Relaxed structures from a DFT study of SiH3Cl adsorbed on Si-terminated NbSi2(10-12) precovered with 7.8 CH3O per nm²

They can include metastable forms and reference structures, such as a clean host or a free molecule. Learned potentials proposed many of the starting structures, and made any amorphous part.

A slab (C12ClH39Nb27O12Si61), relaxed in rev-vdW-DF2 with the first 45 atoms held:
152
Lattice="14.3393 0 0 -4.658 10.7008 0 0 0 27.5" pbc="T T F"
Si 10.837 1.617 6
Si 6.56 2.243 6.037
Si -0.275 5.184 6
Si 9.787 5.81 6.037
Si 2.952 8.751 6
Si -1.325 9.377 6.037
Si 13.782 0.504 6.487
Si 2.67 4.071 6.487
Si 5.897 7.638 6.487
Nb 8.364 0.541 6.881
Si 4.105 1.081 6.863
Nb 11.592 4.108 6.881
Si 7.332 4.648 6.863
Nb 0.479 7.674 6.881
Si 10.559 8.215 6.863
Nb 0.284 2.986 7.313
Nb 3.511 6.553 7.313
Nb 6.738 10.12 7.313
Nb 1.702 0.082 7.744
Nb 4.929 3.648 7.744
Nb 8.156 7.215 7.744
Si 9.119 3.031 7.763
Si -1.993 6.598 7.763
Si 1.234 10.165 7.763
Si 12.238 1.901 8.138
Si 1.126 5.468 8.138
Si 4.353 9.035 8.138
Si 6.803 2.023 8.588
Si 2.526 2.649 8.626
Si 10.03 5.59 8.588
Si 5.753 6.216 8.626
Si -1.082 9.157 8.588
Si 8.981 9.783 8.626
Si 9.748 0.911 9.076
Si -1.364 4.478 9.076
Si 1.863 8.045 9.076
Nb 4.331 0.947 9.47
Si 0.071 1.487 9.451
Nb 7.558 4.514 9.47
Si 3.298 5.054 9.451
Nb 10.785 8.081 9.47
Si 6.525 8.621 9.451
Nb 10.589 3.393 9.901
Nb -0.523 6.96 9.901
Nb 2.704 10.526 9.901
Nb 12.014 0.491 10.298
Si 5.089 3.437 10.327
Nb 0.895 4.066 10.318
Si 8.329 7.011 10.339
Nb 4.121 7.622 10.296
Si -2.802 10.536 10.322
Si 8.219 2.296 10.697
Si 11.439 5.859 10.732
Si 0.338 9.416 10.716
Si 2.749 2.457 11.181
Si 5.963 6.009 11.226
Si 9.167 9.556 11.225
Si 4.935 10.18 11.245
Si 12.817 3.038 11.251
Si 1.697 6.612 11.274
Si 5.69 1.392 11.743
Si -2.158 8.45 11.681
Si 8.907 4.943 11.758
Nb 0.324 1.378 11.962
Nb 3.52 4.931 11.994
Nb 6.74 8.496 11.98
Si 10.415 1.852 12.086
Si 2.546 9.018 12.107
Si -0.736 5.449 12.153
Nb 6.561 3.806 12.426
Nb 3.304 0.25 12.473
Nb 9.864 7.349 12.467
Si 12.112 0.287 12.925
Nb 7.963 0.821 12.855
Nb 11.183 4.366 12.862
Si 4.186 7.454 12.927
Nb 0.068 7.999 12.895
Si 0.946 3.882 12.952
Si -3.702 9.832 13.17
Si 7.471 6.465 13.348
Si 4.162 2.779 13.372
Si 8.855 3.137 13.443
Si 0.984 10.332 13.462
Si -2.241 6.707 13.702
H 2.928 1.541 13.75
Si 13.461 1.903 14.103
Si 2.25 5.526 14.116
Si 5.549 9.065 14.12
O 6.66 5.217 14.241
O 8.824 6.754 14.425
O 12.442 3.261 14.483
O 1.324 6.964 14.533
O 4.649 10.514 14.532
O 6.624 0.419 14.631
H -0.878 8.329 14.587
O 9.737 3.923 14.686
Si -1.232 9.885 14.775
H 10.707 1.274 15.049
O 4.573 2.687 15.009
H 2.462 8.601 15.151
H 4.925 5.743 15.272
H 8.471 8.628 15.275
O -2.379 6.599 15.393
C 9.885 0.708 15.511
C 5.932 5.355 15.475
O -0.341 1.462 15.615
C 8.86 7.639 15.557
C 1.837 7.809 15.592
O 2.665 5.031 15.664
O 5.956 8.537 15.659
H 9.107 1.404 15.841
H 2.66 2.347 15.812
H -0.192 10.114 15.827
C 12.271 3.591 15.879
H 5.836 4.358 15.922
H 11.796 4.569 15.926
H 9.906 7.723 15.872
C 6.689 0.726 16.02
C 9.287 4.327 15.986
H 8.206 4.504 15.975
H 6.89 1.803 16.128
C 3.725 2.348 16.096
H 6.474 6.042 16.138
H -0.447 6.202 16.054
H 0.987 8.254 16.124
H 8.094 10.554 16.115
H 9.806 5.251 16.268
H 2.45 7.215 16.281
Cl -2.78 9.738 16.295
H 10.272 0.145 16.372
H 11.635 2.844 16.372
H -1.091 3.621 16.378
H 1.008 3.99 16.394
C -1.381 6.661 16.401
H 8.242 7.229 16.372
H 7.492 0.136 16.486
H 5.741 0.482 16.51
H 3.965 1.347 16.485
C 13.34 0.658 16.587
H 9.521 3.534 16.715
C 1.745 4.748 16.711
H -1.194 7.702 16.708
H 4.246 9.119 16.739
C 5.107 8.433 16.793
H 3.881 3.082 16.901
H 4.718 7.405 16.884
H 1.209 5.652 17.044
H 14.106 0.203 17.229
H 12.667 1.265 17.218
H -1.747 6.115 17.287
H 2.308 4.351 17.568
H 5.694 8.67 17.695

A slab (C12ClH39Nb27O12Si61), relaxed in rev-vdW-DF2 with the first 45 atoms held:
152
Lattice="14.3393 0 0 -4.658 10.7008 0 0 0 27.5" pbc="T T F"
Si 10.837 1.617 6
Si 6.56 2.243 6.037
Si -0.275 5.184 6
Si 9.787 5.81 6.037
Si 2.952 8.751 6
Si -1.325 9.377 6.037
Si 13.782 0.504 6.487
Si 2.67 4.071 6.487
Si 5.897 7.638 6.487
Nb 8.364 0.541 6.881
Si 4.105 1.081 6.863
Nb 11.592 4.108 6.881
Si 7.332 4.648 6.863
Nb 0.479 7.674 6.881
Si 10.559 8.215 6.863
Nb 0.284 2.986 7.313
Nb 3.511 6.553 7.313
Nb 6.738 10.12 7.313
Nb 1.702 0.082 7.744
Nb 4.929 3.648 7.744
Nb 8.156 7.215 7.744
Si 9.119 3.031 7.763
Si -1.993 6.598 7.763
Si 1.234 10.165 7.763
Si 12.238 1.901 8.138
Si 1.126 5.468 8.138
Si 4.353 9.035 8.138
Si 6.803 2.023 8.588
Si 2.526 2.649 8.626
Si 10.03 5.59 8.588
Si 5.753 6.216 8.626
Si -1.082 9.157 8.588
Si 8.981 9.783 8.626
Si 9.748 0.911 9.076
Si -1.364 4.478 9.076
Si 1.863 8.045 9.076
Nb 4.331 0.947 9.47
Si 0.071 1.487 9.451
Nb 7.558 4.514 9.47
Si 3.298 5.054 9.451
Nb 10.785 8.081 9.47
Si 6.525 8.621 9.451
Nb 10.589 3.393 9.901
Nb -0.523 6.96 9.901
Nb 2.704 10.526 9.901
Nb 12.019 0.501 10.31
Si 5.098 3.434 10.322
Nb 0.907 4.068 10.31
Si 8.325 7.001 10.323
Nb 4.135 7.635 10.309
Si -2.788 10.568 10.323
Si 8.224 2.286 10.696
Si 11.451 5.853 10.696
Si 0.339 9.42 10.695
Si 2.726 2.448 11.238
Si 12.816 3.059 11.247
Si 5.955 6.015 11.239
Si 1.704 6.625 11.246
Si 9.181 9.582 11.239
Si 4.93 10.193 11.247
Si 5.728 1.354 11.722
Si 8.955 4.922 11.723
Si -2.158 8.488 11.723
Nb 0.302 1.407 11.991
Nb 3.53 4.974 11.988
Nb 6.756 8.541 11.99
Si 10.418 1.875 12.095
Si -0.695 5.442 12.094
Si 2.533 9.009 12.094
Nb 3.366 0.223 12.411
Nb 6.594 3.79 12.413
Nb 9.821 7.357 12.414
Nb 7.962 0.827 12.873
Si 0.97 3.908 12.95
Nb 11.19 4.394 12.873
Si 4.197 7.473 12.947
Nb 0.078 7.96 12.872
Si 12.081 0.339 12.951
Si 4.233 2.814 13.136
Si 7.459 6.381 13.14
Si -3.654 9.947 13.14
Si 8.87 3.144 13.442
Si -2.241 6.71 13.443
Si 0.984 10.277 13.441
Si 13.421 1.946 14.128
Si 2.312 5.521 14.119
Si 5.533 9.084 14.124
O 3.663 1.629 14.284
O 6.89 5.196 14.287
O 10.115 8.761 14.283
O 12.471 3.361 14.532
O 1.367 6.936 14.529
O 4.581 10.496 14.531
O 6.542 0.356 14.688
O 9.776 3.921 14.687
O -1.326 7.483 14.684
H 10.43 1.387 15.176
H 1.862 2.224 15.158
H -0.668 4.944 15.184
H 5.1 5.8 15.177
H 2.556 8.533 15.165
H 8.317 9.325 15.181
C 2.846 1.821 15.44
C 6.081 5.389 15.452
C 9.312 8.947 15.454
C 9.682 0.686 15.577
C -1.425 4.249 15.58
C 1.819 7.824 15.573
O -0.465 1.456 15.68
O 2.768 5.029 15.669
O 5.992 8.593 15.671
H -1.925 9.171 15.746
H 5.943 1.991 15.827
H 9.188 5.574 15.805
H 2.696 0.837 15.913
C 6.099 0.903 15.926
H 8.81 1.247 15.938
H 5.928 4.404 15.922
C 9.34 4.487 15.919
H 12.045 4.819 15.933
H 9.192 7.964 15.938
C -1.763 8.091 15.898
H 0.949 8.376 15.951
H 3.352 2.511 16.134
H 6.597 6.069 16.147
H 9.815 9.648 16.135
H 5.154 0.429 16.234
H 8.394 4.022 16.236
H -2.703 7.629 16.238
H 10.13 0.121 16.405
H -0.989 3.68 16.413
H 2.285 7.256 16.39
H 1.391 3.808 16.649
H 12.521 0.209 16.663
H 6.864 0.709 16.696
C 12.962 1.216 16.745
H 10.106 4.3 16.688
C 1.86 4.802 16.739
H 4.688 7.356 16.727
H -0.992 7.94 16.67
H 12.136 1.948 16.765
H 1.052 5.553 16.776
C 5.103 8.378 16.759
H 4.255 9.085 16.759
H 13.515 1.282 17.697
H 2.424 4.845 17.686
H 5.666 8.503 17.699
H 1.48 2.064 18.418
H 3.806 1.345 18.675
Cl -2.816 9.905 18.747
Si 2.407 1.157 19.142
H 2.316 1.374 20.61

A slab (C12ClH39Nb27O12Si61), relaxed in rev-vdW-DF2 with the first 45 atoms held:
152
Lattice="14.3393 0 0 -4.658 10.7008 0 0 0 27.5" pbc="T T F"
Si 10.837 1.617 6
Si 6.56 2.243 6.037
Si -0.275 5.184 6
Si 9.787 5.81 6.037
Si 2.952 8.751 6
Si -1.325 9.377 6.037
Si 13.782 0.504 6.487
Si 2.67 4.071 6.487
Si 5.897 7.638 6.487
Nb 8.364 0.541 6.881
Si 4.105 1.081 6.863
Nb 11.592 4.108 6.881
Si 7.332 4.648 6.863
Nb 0.479 7.674 6.881
Si 10.559 8.215 6.863
Nb 0.284 2.986 7.313
Nb 3.511 6.553 7.313
Nb 6.738 10.12 7.313
Nb 1.702 0.082 7.744
Nb 4.929 3.648 7.744
Nb 8.156 7.215 7.744
Si 9.119 3.031 7.763
Si -1.993 6.598 7.763
Si 1.234 10.165 7.763
Si 12.238 1.901 8.138
Si 1.126 5.468 8.138
Si 4.353 9.035 8.138
Si 6.803 2.023 8.588
Si 2.526 2.649 8.626
Si 10.03 5.59 8.588
Si 5.753 6.216 8.626
Si -1.082 9.157 8.588
Si 8.981 9.783 8.626
Si 9.748 0.911 9.076
Si -1.364 4.478 9.076
Si 1.863 8.045 9.076
Nb 4.331 0.947 9.47
Si 0.071 1.487 9.451
Nb 7.558 4.514 9.47
Si 3.298 5.054 9.451
Nb 10.785 8.081 9.47
Si 6.525 8.621 9.451
Nb 10.589 3.393 9.901
Nb -0.523 6.96 9.901
Nb 2.704 10.526 9.901
Nb 12.019 0.501 10.31
Si 5.098 3.434 10.322
Nb 0.907 4.068 10.31
Si 8.325 7.001 10.323
Nb 4.135 7.635 10.309
Si -2.788 10.568 10.323
Si 8.224 2.287 10.696
Si 11.451 5.853 10.696
Si 0.339 9.42 10.695
Si 2.726 2.448 11.239
Si 12.815 3.059 11.247
Si 5.954 6.016 11.239
Si 1.703 6.625 11.246
Si 9.181 9.582 11.239
Si 4.93 10.193 11.247
Si 5.728 1.354 11.722
Si 8.955 4.922 11.723
Si -2.158 8.488 11.723
Nb 0.302 1.407 11.991
Nb 3.53 4.974 11.988
Nb 6.756 8.541 11.99
Si 10.418 1.875 12.095
Si -0.695 5.442 12.095
Si 2.533 9.008 12.094
Nb 3.366 0.223 12.411
Nb 6.594 3.79 12.413
Nb 9.821 7.357 12.414
Nb 7.962 0.827 12.873
Si 0.97 3.908 12.95
Nb 11.19 4.394 12.873
Si 4.197 7.473 12.947
Nb 0.078 7.96 12.872
Si 12.081 0.339 12.951
Si 4.233 2.814 13.136
Si 7.459 6.381 13.14
Si -3.654 9.948 13.14
Si 8.87 3.144 13.442
Si -2.241 6.711 13.443
Si 0.984 10.276 13.441
Si 13.421 1.947 14.128
Si 2.311 5.52 14.12
Si 5.533 9.084 14.123
O 3.664 1.629 14.284
O 6.89 5.196 14.288
O 10.113 8.761 14.282
O 12.471 3.362 14.532
O 1.366 6.935 14.529
O 4.582 10.496 14.531
O 6.543 0.355 14.688
O 9.776 3.921 14.687
O -1.327 7.485 14.685
H 10.43 1.389 15.174
H 1.863 2.224 15.159
H -0.668 4.945 15.183
H 5.099 5.798 15.178
H 2.553 8.533 15.165
H 8.314 9.327 15.177
C 2.847 1.821 15.441
C 6.082 5.388 15.453
C 9.309 8.949 15.452
C 9.685 0.686 15.577
C -1.424 4.251 15.58
C 1.818 7.823 15.574
O -0.464 1.457 15.679
O 2.767 5.028 15.669
O 5.992 8.592 15.671
H -1.932 9.172 15.745
H 5.947 1.988 15.832
H 9.19 5.573 15.807
H 2.697 0.835 15.912
C 6.101 0.899 15.927
H 8.813 1.246 15.94
H 5.93 4.404 15.923
C 9.341 4.486 15.919
H 12.046 4.822 15.932
H 9.187 7.967 15.937
C -1.766 8.093 15.898
H 0.947 8.373 15.953
H 3.354 2.509 16.136
H 6.597 6.07 16.147
H 9.811 9.65 16.133
H 5.155 0.426 16.234
H 8.395 4.021 16.237
H -2.705 7.628 16.238
H 10.136 0.12 16.403
H -0.988 3.682 16.412
H 2.286 7.255 16.389
H 12.534 0.211 16.679
H 6.865 0.701 16.697
C 12.966 1.223 16.749
H 1.393 3.806 16.653
H 10.108 4.297 16.688
C 1.861 4.801 16.74
H 4.688 7.356 16.728
H -0.995 7.944 16.671
H 12.133 1.947 16.759
H 1.051 5.551 16.776
C 5.103 8.378 16.759
H 4.256 9.085 16.758
H 13.518 1.307 17.699
H 2.425 4.848 17.687
H 5.666 8.505 17.698
H 1.53 2.05 18.426
H 3.82 1.216 18.658
Cl -2.904 9.876 18.761
Si 2.419 1.099 19.142
H 2.358 1.324 20.611

A slab (C12ClH39Nb27O12Si61), relaxed in rev-vdW-DF2 with the first 45 atoms held:
152
Lattice="14.3393 0 0 -4.658 10.7008 0 0 0 27.5" pbc="T T F"
Si 10.837 1.617 6
Si 6.56 2.243 6.037
Si -0.275 5.184 6
Si 9.787 5.81 6.037
Si 2.952 8.751 6
Si -1.325 9.377 6.037
Si 13.782 0.504 6.487
Si 2.67 4.071 6.487
Si 5.897 7.638 6.487
Nb 8.364 0.541 6.881
Si 4.105 1.081 6.863
Nb 11.592 4.108 6.881
Si 7.332 4.648 6.863
Nb 0.479 7.674 6.881
Si 10.559 8.215 6.863
Nb 0.284 2.986 7.313
Nb 3.511 6.553 7.313
Nb 6.738 10.12 7.313
Nb 1.702 0.082 7.744
Nb 4.929 3.648 7.744
Nb 8.156 7.215 7.744
Si 9.119 3.031 7.763
Si -1.993 6.598 7.763
Si 1.234 10.165 7.763
Si 12.238 1.901 8.138
Si 1.126 5.468 8.138
Si 4.353 9.035 8.138
Si 6.803 2.023 8.588
Si 2.526 2.649 8.626
Si 10.03 5.59 8.588
Si 5.753 6.216 8.626
Si -1.082 9.157 8.588
Si 8.981 9.783 8.626
Si 9.748 0.911 9.076
Si -1.364 4.478 9.076
Si 1.863 8.045 9.076
Nb 4.331 0.947 9.47
Si 0.071 1.487 9.451
Nb 7.558 4.514 9.47
Si 3.298 5.054 9.451
Nb 10.785 8.081 9.47
Si 6.525 8.621 9.451
Nb 10.589 3.393 9.901
Nb -0.523 6.96 9.901
Nb 2.704 10.526 9.901
Nb 12.019 0.501 10.309
Si 5.098 3.434 10.323
Nb 0.907 4.068 10.309
Si 8.324 7.001 10.323
Nb 4.134 7.635 10.309
Si -2.788 10.568 10.323
Si 8.224 2.286 10.696
Si 11.451 5.853 10.696
Si 0.339 9.421 10.696
Si 2.727 2.449 11.239
Si 12.815 3.059 11.247
Si 5.954 6.015 11.239
Si 1.703 6.625 11.246
Si 9.18 9.582 11.238
Si 4.93 10.193 11.247
Si 5.727 1.355 11.723
Si 8.955 4.921 11.724
Si -2.158 8.489 11.724
Nb 0.302 1.407 11.99
Nb 3.529 4.974 11.988
Nb 6.756 8.54 11.99
Si 10.418 1.875 12.095
Si -0.694 5.441 12.095
Si 2.533 9.009 12.094
Nb 3.366 0.224 12.414
Nb 6.594 3.79 12.413
Nb 9.82 7.357 12.413
Si 12.081 0.34 12.948
Nb 7.963 0.827 12.873
Si 0.97 3.907 12.948
Nb 11.191 4.393 12.874
Si 4.196 7.472 12.947
Nb 0.078 7.96 12.872
Si 4.232 2.816 13.139
Si 7.459 6.38 13.14
Si -3.655 9.948 13.139
Si 8.87 3.143 13.443
Si -2.242 6.71 13.442
Si 0.984 10.277 13.442
Si 13.424 1.945 14.128
Si 2.311 5.519 14.122
Si 5.533 9.081 14.124
O 3.66 1.633 14.286
O 6.89 5.196 14.288
O 10.109 8.763 14.284
O 12.476 3.361 14.534
O 1.363 6.934 14.529
O 4.587 10.496 14.531
O 6.549 0.356 14.687
O 9.778 3.921 14.687
O -1.33 7.484 14.689
H 10.433 1.392 15.169
H 1.877 2.269 15.171
H -0.668 4.953 15.172
H 5.099 5.796 15.178
H 2.552 8.53 15.169
H 8.304 9.344 15.16
C 2.845 1.826 15.446
C 9.293 8.955 15.443
C 6.081 5.387 15.453
C 9.696 0.683 15.577
C -1.412 4.25 15.578
C 1.813 7.822 15.574
O -0.458 1.45 15.674
O 2.769 5.028 15.668
O 5.99 8.586 15.67
H -1.942 9.173 15.736
H 5.964 2.013 15.8
H 9.192 5.574 15.805
H 2.657 0.835 15.89
C 6.109 0.925 15.915
H 5.93 4.402 15.924
C 9.344 4.487 15.919
H 12.058 4.81 15.947
H 9.158 7.975 15.927
C -1.778 8.094 15.895
H 0.942 8.377 15.948
H 8.826 1.236 15.953
H 6.595 6.069 16.148
H 9.793 9.656 16.128
H 5.158 0.466 16.227
H 3.37 2.475 16.163
H 8.398 4.022 16.238
H -2.719 7.63 16.23
H 10.161 0.116 16.394
H -0.955 3.683 16.401
H 2.274 7.254 16.394
H 6.869 0.733 16.69
H 12.135 1.946 16.744
H 1.442 3.799 16.706
H 10.112 4.299 16.687
H 4.675 7.356 16.722
H -1.009 7.947 16.672
H 12.586 0.222 16.75
C 12.99 1.248 16.765
C 1.875 4.811 16.753
H 1.042 5.536 16.764
C 5.098 8.374 16.758
H 4.257 9.089 16.758
H 13.548 1.401 17.703
H 2.441 4.908 17.694
H 5.662 8.492 17.698
H -3.224 9.903 18.106
H -0.853 10.474 18.297
Si -2.187 10.555 18.949
Cl 1.971 1.85 19.171
H -2.143 9.934 20.299

A slab (C12ClH39Nb27O12Si61), relaxed in rev-vdW-DF2 with the first 45 atoms held:
152
Lattice="14.3393 0 0 -4.658 10.7008 0 0 0 27.5" pbc="T T F"
Si 10.837 1.617 6
Si 6.56 2.243 6.037
Si -0.275 5.184 6
Si 9.787 5.81 6.037
Si 2.952 8.751 6
Si -1.325 9.377 6.037
Si 13.782 0.504 6.487
Si 2.67 4.071 6.487
Si 5.897 7.638 6.487
Nb 8.364 0.541 6.881
Si 4.105 1.081 6.863
Nb 11.592 4.108 6.881
Si 7.332 4.648 6.863
Nb 0.479 7.674 6.881
Si 10.559 8.215 6.863
Nb 0.284 2.986 7.313
Nb 3.511 6.553 7.313
Nb 6.738 10.12 7.313
Nb 1.702 0.082 7.744
Nb 4.929 3.648 7.744
Nb 8.156 7.215 7.744
Si 9.119 3.031 7.763
Si -1.993 6.598 7.763
Si 1.234 10.165 7.763
Si 12.238 1.901 8.138
Si 1.126 5.468 8.138
Si 4.353 9.035 8.138
Si 6.803 2.023 8.588
Si 2.526 2.649 8.626
Si 10.03 5.59 8.588
Si 5.753 6.216 8.626
Si -1.082 9.157 8.588
Si 8.981 9.783 8.626
Si 9.748 0.911 9.076
Si -1.364 4.478 9.076
Si 1.863 8.045 9.076
Nb 4.331 0.947 9.47
Si 0.071 1.487 9.451
Nb 7.558 4.514 9.47
Si 3.298 5.054 9.451
Nb 10.785 8.081 9.47
Si 6.525 8.621 9.451
Nb 10.589 3.393 9.901
Nb -0.523 6.96 9.901
Nb 2.704 10.526 9.901
Nb 12.014 0.489 10.297
Si 5.09 3.436 10.327
Nb 0.894 4.066 10.313
Si 8.331 7.01 10.341
Nb 4.121 7.621 10.296
Si -2.802 10.535 10.322
Si 8.219 2.295 10.698
Si 11.441 5.86 10.735
Si 0.337 9.416 10.717
Si 2.749 2.459 11.18
Si 5.963 6.007 11.225
Si 9.167 9.553 11.225
Si 4.934 10.179 11.245
Si 12.817 3.037 11.251
Si 1.696 6.614 11.275
Si 5.689 1.392 11.746
Si -2.159 8.449 11.682
Si 8.908 4.942 11.759
Nb 0.323 1.376 11.961
Nb 3.519 4.932 11.993
Nb 6.74 8.495 11.98
Si 10.415 1.851 12.086
Si 2.545 9.016 12.107
Si -0.734 5.45 12.153
Nb 6.562 3.805 12.428
Nb 3.304 0.254 12.471
Nb 9.869 7.347 12.472
Si 12.109 0.281 12.922
Nb 7.963 0.819 12.857
Si 0.945 3.872 12.938
Nb 11.186 4.368 12.862
Si 4.185 7.452 12.927
Nb 0.065 8.001 12.898
Si -3.701 9.831 13.17
Si 7.472 6.462 13.347
Si 4.162 2.784 13.381
Si 8.859 3.135 13.445
Si 0.983 10.329 13.464
Si -2.222 6.697 13.729
H 2.929 1.549 13.751
Si 13.456 1.889 14.102
Si 2.221 5.533 14.097
Si 5.55 9.061 14.12
O 6.658 5.215 14.24
O 8.825 6.75 14.426
O 12.443 3.25 14.479
O 1.295 6.965 14.543
O 4.652 10.511 14.532
O 6.624 0.414 14.633
H -0.909 8.339 14.58
O 9.742 3.921 14.686
Si -1.243 9.905 14.775
O 4.584 2.683 15.015
H 10.717 1.264 15.053
H 2.562 8.511 15.152
H 4.906 5.678 15.274
H 8.459 8.622 15.275
O -2.381 6.579 15.415
C 9.887 0.705 15.512
C 5.933 5.343 15.477
O -0.352 1.444 15.616
O 2.618 5.015 15.641
C 8.86 7.638 15.555
C 1.839 7.805 15.591
O 5.953 8.533 15.661
H 9.112 1.408 15.834
H 2.698 2.216 15.816
H -0.21 10.133 15.832
C 12.284 3.589 15.873
H 5.887 4.352 15.945
H 11.827 4.575 15.917
H 9.907 7.736 15.861
C 6.703 0.687 16.027
C 9.295 4.327 15.986
H 8.216 4.513 15.976
C 3.747 2.367 16.118
H 6.448 6.066 16.122
H 1.015 8.362 16.053
H 8.081 10.539 16.118
H 6.879 1.766 16.161
H 9.822 5.244 16.272
H 2.346 7.188 16.343
Cl -2.801 9.786 16.283
H 10.265 0.142 16.377
H 11.636 2.855 16.373
H -1.075 3.598 16.366
H 1.142 3.768 16.426
H 8.254 7.222 16.377
H -0.787 7.523 16.393
H 7.527 0.106 16.467
H 5.769 0.406 16.525
C 13.319 0.649 16.589
H 4.088 1.444 16.61
C 1.636 4.732 16.634
C -1.602 6.808 16.573
H 9.522 3.529 16.714
H 0.868 5.519 16.684
H 3.792 3.191 16.847
H 4.671 7.397 16.84
C 5.095 8.413 16.787
H 4.257 9.129 16.756
H -1.165 5.861 16.929
H 14.078 0.205 17.245
H 12.636 1.262 17.204
H -2.25 7.222 17.36
H 2.139 4.668 17.612
H 5.685 8.599 17.699
